Task: estimate the r²SCAN result for CoCu4Ti7 [No. 35] (on the lattice of CoCu4Al7).
Answer: mean density of states in a window of roughly ±0.4 eV centred on EF 1.126 states/eV per atom

Q: What does GGA-PBEsol give for CsSe2Ti [No. 15]?
A: The formation energy per atom is -1.2 eV atom⁻¹.

Q: What does GGA-PBEsol give for B2Co3Ta [No. 191]?
A: The bulk modulus B0 is 306 GPa.

Q: What does r²SCAN give for PdSn6 [No. 123]?
A: The mass density is 7.647 g/cm³, the average nearest-neighbor distance is 2.958 angstrom, the cell length a is 4.618 angstrom, the c lattice constant is 8.335 angstrom and the mean radius of the first coordination shell around the tin site is 3.235 angstrom.

Task: estimate the evGW@r2SCAN result for Li2BaSiO4 [I-42m] (+1% biaxial strain in the (100) plane).
Answer: calculated bandgap 7.8 eV

Q: What does r²SCAN give for Ag2HgSiSe2Te2 [Pm] (-1.2% uniaxial strain along [001])?
A: The cell length a is 7.422 angstrom, the lattice parameter b is 8.692 angstrom, the c lattice constant is 7.453 angstrom, the mass density is 6.262 g/cm³, the average nearest-neighbor distance is 2.496 angstrom and the shortest Si–neighbor distance in the first coordination shell is 2.282 angstrom.

Task: estimate the HSE result for BiSc2Se [No. 59].
Answer: bulk modulus B0 75 GPa

Q: What does SOGGA give for TaAs2 [C2/m] (+3% uniaxial strain along [010], other dimensions held)?
A: The calculated bandgap is 0.0 eV.

Task: estimate the SevenNet-l3i5 (machine-learned potential) result for B6ScTi2 [No. 191].
Answer: lowest ω_opt(Γ) (< 0 if imaginary) 205.1 cm^-1

Task: estimate the r²SCAN result for Co3Ga [No. 221] (-1% biaxial strain in the (001) plane).
Answer: total magnetic moment per atom 1.1 μ_B/atom

Q: What does PET-OMat-S (machine-learned potential) give for Ru4Sc3Zn [No. 166]?
A: The volume per atom is 16 Å³/atom.

Task: estimate the GGA-PBEsol result for IrSe12Y6 [No. 148].
Answer: formation energy per atom -1.4 eV atom⁻¹

Q: What does MACE-MPA-0 (machine-learned potential) give for BrCl6CsCuK [No. 129]?
A: The highest phonon frequency at q = 0 for the cell used in the calculation is 350.5 cm^-1 and the ΔE relative to the I-4m2 configuration is -4.517 meV per atom.

Q: What does r²SCAN give for Au3CuS2 [No. 141]?
A: The volume per atom is 20 Å³/atom.

Q: What does GGA-PBEsol give for Cl2Fr3H [No. 164]?
A: The formation energy per atom is -1.3 eV atom⁻¹.

Q: What does LDA give for MnMo2 [No. 139] (remark: not the ground state)?
A: The total magnetic moment per atom is 0.1 μ_B/atom.